Computed values

When LaMnF6 (space group Pnma) is calculated with r²SCAN+U, the maximum local magnetic moment is 3.26 μB, the net magnetization is 0.00 T and the min(E_non-FM) − E_FM is -25 meV per magnetic atom.

We ran DFT-r2SCAN on CrTi3N4 (space group Pm-3m, No. 221) and found that its maximum local magnetic moment is 2.29 μB, its net magnetization is 0.37 T, its absolute spin polarisation at the Fermi level is 5 % and its min(E_non-FM) − E_FM is 34 meV per magnetic atom.